Calculated properties

Calculations on the titanium niobium aluminum carbide Ti3NbAl2C2 (#156) with GGA-PBE yield an average DOS within approximately ±0.4 eV of the Fermi level of 0.383 states/eV per atom. With GGA-PBE, we obtain for a vanadium-for-niobium substitution (site 5 of 7) in ordered Ta0.125Nb0.875N (#25) (with 7.14% vanadium) an average DOS within approximately ±0.4 eV of the Fermi level of 0.217 states/eV per atom.